Calculated properties

crystal  symmetry  case  method  cell volume per atom [Å³ per atom]
tetragonal ordered In0.5Al0.5P  P-4m2  biaxially strained by +1% in the (001) plane  GFN1-xTB (tight binding)  23.9
trigonal Cd2 Hg1 S2 Se1  P3m1  -  DFT-PBEsol  26.2
tetragonal Ru-Pt-Ni compound RuPt2Ni  P4/mmm  -  DFT-PBE  14.0
monoclinic In1 Sb3 Se2 Te4  Cm  -  MACE-MPA-0+D3(BJ) (machine-learned potential)  29.6